Calculated properties

At the r2SCAN+rVV10 level, BaInBi (#156) shows a hole mass (in the ab plane) of 0.21 m_e and a hole mass (along c) of 0.29 m_e. According to r2SCAN+rVV10, Cs$_{6}$H$_{3}$Br$_{2}$Cl (#12) has a hole mass (along b) of 10 m_e, a hole mass (at 15° from the normal to the ab plane) of 13 m_e and a hole mass (at 15° from a) of 26 m_e. According to r2SCAN, SiO$_{2}$ (#36) has a hole mass (along c) of 5.4 m_e, a hole mass (along a) of 7.7 m_e and a hole mass (along b) of 17 m_e. According to r2SCAN+U, ZnNiGeO$_{4}$ (#91) has a hole mass (in the ab plane) of 7.0 m_e and a hole mass (along c) of 2.8 m_e. At the r2SCAN level, Ba$_{3}$Zr$_{2}$TiO$_{9}$ (#164) shows a hole mass (in the ab plane) of 2.0 m_e and a hole mass (along c) of 2.1 m_e. At the r2SCAN+U level, BaCo(SO$_{4}$)$_{2}$ (#2) shows a hole mass (at 4° from b) of 19 m_e. According to r2SCAN, SrTeO4 (P2/c) has a hole mass (at 17° from [101]) of 1.4 m_e, a hole mass (at 19° from [10−1]) of 5.5 m_e and a hole mass (along b) of 8.0 m_e. According to r2SCAN+rVV10, TlAgNpBr$_{6}$ (#163) has a hole mass (in the ab plane) of 1.6 m_e and a hole mass (along c) of 1.6 m_e. According to r2SCAN, SrGa$_{2}$S$_{4}$ (#70) has a hole mass (along c) of 0.59 m_e, a hole mass (along a) of 1.7 m_e and a hole mass (along b) of 3.4 m_e. According to r2SCAN, Cs$_{3}$Rb$_{2}$NpO$_{6}$ (#12) has a hole mass (at 14° from [101]) of 1.7 m_e, a hole mass (along b) of 3.5 m_e and a hole mass (at 14° from [10−1]) of 3.9 m_e. At the r2SCAN+U+rVV10 level, HgFeBrF$_{4}$ (#12) shows a hole mass (along c) of 0.49 m_e. According to r2SCAN, α-quartz GeO$_{2}$ has a hole mass (in the ab plane) of 14 m_e and a hole mass (along c) of 4.4 m_e. According to r2SCAN+rVV10, Ba$_{6}$Rh$_{2}$PBr$_{3}$ (#12) has a hole mass (at 4° from a) of 1.9 m_e, a hole mass (along b) of 2.3 m_e and a hole mass (at 4° from the normal to the ab plane) of 21 m_e. According to r2SCAN+U, Tl$_{2}$AgUBr$_{8}$ (#10) has a hole mass (along [101]) of 0.71 m_e, a hole mass (along b) of 3.0 m_e and a hole mass (along [10−1]) of 5.4 m_e. At the r2SCAN+U+rVV10 level, VNCl$_{4}$ (#2) shows a hole mass (at 18° from [11−1]) of 1.7 m_e, a hole mass (at 9° from [011]) of 2.2 m_e and a hole mass (at 19° from [101]) of 6.0 m_e. According to r2SCAN+rVV10, C$_{10}$H$_{12}$O$_{2}$ (#2) has a hole mass (at 4° from [110]) of 2.8 m_e, a hole mass (at 26° from a) of 4.8 m_e and a hole mass (at 2° from the normal to the ab plane) of 6.2 m_e.